Compound, Case, Theory, Remark, Result
(101)-oriented alpha-cristobalite SiO2 with 4.9 Q3 Si-OH surface sites per nm², "band of the Si-O stretch of OH bonded to Ru and Si (mixed with the bend of CH bonded to two C and Ru; one mode per cell) at the reacting site after the step O-H* + RuCp2 → O-Ru(C5H5)* + CpH, 1.6 nm² cell", rev-vdW-DF2, not checked against measurements; the product may have lower forms, IIR per cell (E ⊥ surface) 16 km/mol
adsorbate-free Mo(110), "band of the symmetric Mo-B stretch of B bonded to four Mo (one mode per cell) at the reacting site after the step BH3 → BH2* + H*, 1.1 nm² cell", r2SCAN+rVV10, not checked against measurements; the product may have lower forms, IIR per cell (E ⊥ surface) 0.8 km/mol
"Ru(0001) with 0.25 ML of O in hcp hollows, (2×2)", "band of the antisymmetric Ru-C stretch of CH bonded to two C and Ru (mixed with the skeletal bend at CH bonded to two C and Ru; the higher in wavenumber of 2 such; one mode per cell) at the reacting site after the step RuCp2 → C10H9Ru* + H* (RuCp2 dissociates at a C-H bond of a ring), 1.0 nm² cell", r2SCAN+rVV10, not checked against measurements; the product may have lower forms, IIR per cell (E ⊥ surface) 0.0 km/mol
β-Si3N4(0001) covered with NH2 (6.0 nm⁻²) and NH (6.0 nm⁻²), "band of the Si-N stretch of NH2 bonded to Hf and Si (4 modes per cell) at the reacting site after the step N-HfCl3* + N2H4 → N-HfCl2(NHNH2)* + HCl (earlier: HfCl4 binds at N-H and loses Cl as HCl), 1.5 nm² cell", rev-vdW-DF2, not checked against measurements; the product may have lower forms, IIR per cell (E ⊥ surface) 99 km/mol
bare GaAs(110), "band of the rock of CH3 bonded to Si (the highest in wavenumber of 3 such; 3 modes per cell) at the reacting site after the step SiMe3(NMe2) → SiMe3* + NMe2*, 1.4 nm² cell", GGA-PBEsol, not checked against measurements; the product may have lower forms, IIR per cell (E ⊥ surface) 48 km/mol
(0001)-oriented α-Al2O3 with a hydroxylated surface (15.3 bridging OH sites/nm²), "band of the bend of CH bonded to two C and Ru (mixed with the bend of OH bonded to two Al; the 5th highest in wavenumber of 5 such; 6 modes per cell) at the reacting site after the step O-H* + RuCp2 → O-Ru(C5H5)* + CpH, 1.4 nm² cell", GGA-PBEsol, not checked against measurements; the product may have lower forms, IIR per cell (E ⊥ surface) 88 km/mol
"Ge(100)-(2×1) with 0.5 ML OH and 0.5 ML H (one of each on every dimer, OH all on one side of the row)", "band of the antisymmetric Hf-N stretch of N bonded to two C and Hf (mixed with the rock of CH3 bonded to N; symmetric N-C stretch of CH3 bonded to N; one mode per cell) at the reacting site after the step O-H* + Hf(NMe2)4 → O-Hf(NMe2)3* + HNMe2, 1.3 nm² cell", GGA-PBEsol, not checked against measurements; another conformer than in r2SCAN+rVV10; the product may have lower forms, IIR per cell (E ⊥ surface) 1.4 km/mol
amorphous InGaZnO4 with a surface OH density of 6.9 nm⁻², "band of the Ti-O stretch of OH bonded to Ga and Ti (mixed with the Ga-O stretch of O bonded to Ga and Ti; one mode per cell) at the reacting site after the step O-H* + TiCl4 → O-TiCl3* + HCl, 1.2 nm² cell", GGA-PBEsol, "not checked against measurements; one small patch, and a learned potential made the glass; the product may have lower forms; rough, from few k-points", "infrared band strength per cell, summed over the two in-plane axes 150 km/mol"